First-principles data

crystal & system & theory & remark & nuclear quadrupole coupling constant C_Q of ²H [MHz] & electric-field-gradient (EFG) asymmetry η \\
\hline
amorphous InGaZnO4 (cooled at 270 K/ps) & H atom (neighbours Zn at 1.73 Å (which has 4 O), In at 1.87 Å (5 O); nearest O at 2.46 and 2.60 Å) at interstitial H (charge -1; as H on metal; nearest metals Zn at 1.7 Å, In at 1.9 Å, Zn at 2.6 Å, Ga at 2.8 Å and Ga at 3.0 Å) & DFT-r2SCAN & such values missed their lab check, which had only other elements; a learned potential made the glass; usually not the lowest form at this charge & 0.058 & 0.28 \\
amorphous indium gallium zinc oxide with an atomic ratio of In:Ga:Zn = 10:1:1 & H atom (of a hydroxyl; nearest O at 0.974 and 2.41 Å; its O has In at 2.29 Å (which has 6 O), In at 2.34 Å (6 O), In at 2.43 Å (6 O)) at interstitial H (charge +1; as a hydroxyl; nearest metals In at 2.6 Å, In at 2.7 Å, In at 2.7 Å, Ga at 2.9 Å and In at 3.0 Å) & HSE06 on r²SCAN geometries & such values missed their lab check, which had only other elements; a learned potential made the glass & 0.276 & 0.05 \\
amorphous indium gallium zinc oxide with an atomic ratio of In:Ga:Zn = 3:1:2 & H atom (neighbours Ga at 1.60 Å (which has 3 O), In at 2.18 Å (4 O); nearest O at 2.56 and 2.65 Å) at an O vacancy holding one H (charge +1; as H on metal; the missing O was bonded to 2 In and 1 Ga; nearest metals Ga at 1.8 Å, In at 2.2 Å, In at 2.4 Å, Ga at 3.4 Å and Zn at 3.5 Å) & LAK on r²SCAN geometries & such values missed their lab check, which had only other elements; a learned potential made the glass & 0.076 & 0.23 \\
amorphous In-Ga-Zn oxide (In:Ga:Zn = 2:1:2) & H atom (of a hydroxyl; nearest O at 0.979 and 1.67 Å; its O has Zn at 1.94 Å (which has 4 O), In at 2.06 Å (5 O)) at interstitial H (charge +1; as a hydroxyl; nearest metals Zn at 2.5 Å, Zn at 2.5 Å, Zn at 2.5 Å, In at 2.6 Å and In at 2.7 Å) & HSE06 on r²SCAN geometries & such values missed their lab check, which had only other elements; a learned potential made the glass; the structure isn't a minimum in HSE06 & 0.242 & 0.05 \\
amorphous indium gallium zinc oxide with an atomic ratio of In:Ga:Zn = 2:1:1 & H atom (of a hydroxyl; nearest O at 0.986 and 1.69 Å; its O has In at 2.24 Å (which has 5 O), In at 2.29 Å (6 O), In at 2.31 Å (5 O)) at an O vacancy holding two H (charge +2; as one H on metal and a hydroxyl; the missing O was bonded to 1 In, 1 Ga and 1 Zn; nearest metals Ga at 1.8 Å, Zn at 2.1 Å, In at 2.1 Å, Ga at 3.0 Å and Zn at 3.6 Å) & HSE06 on r²SCAN geometries & such values missed their lab check, which had only other elements; a learned potential made the glass; includes a lasting rearrangement of the glass & 0.224 & 0.06 \\
amorphous indium gallium zinc oxide with an atomic ratio of In:Ga:Zn = 5:1:3 & H atom (neighbours In at 1.87 Å (which has 4 O), In at 1.96 Å (4 O); nearest O at 2.71 and 2.84 Å) at an O vacancy holding two H (charge +2; as one H on metal and a hydroxyl; the missing O was bonded to 3 In and 1 Zn; nearest metals In at 2.1 Å, In at 2.1 Å, In at 2.6 Å, Zn at 2.7 Å and In at 3.6 Å) & LAK on r²SCAN geometries & such values missed their lab check, which had only other elements; a learned potential made the glass; includes a lasting rearrangement of the glass & 0.066 & 0.04 \\
amorphous indium gallium zinc oxide with an atomic ratio of In:Ga:Zn = 3:1:1 & H atom (neighbours Ga at 1.67 Å (which has 4 O), In at 1.79 Å (5 O); nearest O at 2.35 and 2.44 Å) at interstitial H (charge -1; as H on metal; nearest metals Ga at 1.7 Å, In at 1.8 Å, Zn at 2.7 Å, In at 3.2 Å and In at 3.3 Å) & LAK on r²SCAN geometries & such values missed their lab check, which had only other elements; a learned potential made the glass; usually not the lowest form at this charge & 0.107 & 0.05 \\
amorphous indium gallium zinc oxide with an atomic ratio of In:Ga:Zn = 1:1:2 & H atom (neighbours Zn at 1.71 Å (which has 3 O), In at 1.99 Å (5 O), In at 2.45 Å (4 O); nearest O at 2.61 and 2.65 Å) at an O vacancy holding one H (charge +1; as H on metal; the missing O was bonded to 2 In and 2 Zn; nearest metals Zn at 1.8 Å, In at 2.1 Å, In at 2.3 Å, Zn at 2.5 Å and In at 3.1 Å) & HSE06 on r²SCAN geometries & such values missed their lab check, which had only other elements; a learned potential made the glass & 0.043 & 0.40 \\